Calculated properties

According to MACE-MPA-0+D3(BJ) (machine-learned potential), ordered AlAs0.5Sb0.5 (No. 160) has an elastic stiffness constant C44 of 25.16 GPa.
At the GGA-PBEsol level, ordered Zr0.5Ti0.5 (No. 221) (under 10 GPa pressure) shows an average volume per atom of 17.7 Å³ per atom.
At the GGA-PBEsol level, Mn5CdSe (P4/mmm) shows a DOS near EF (about ±0.4 eV) of 0.819 states/eV per atom and a largest local magnetic moment (spin contribution) of 3.168 μB.
At the r²SCAN level, MnSe (No. 166) (ε_biax = +2% in the (0001) plane) shows a magnetic moment of 0.00 Bohr magnetons per atom.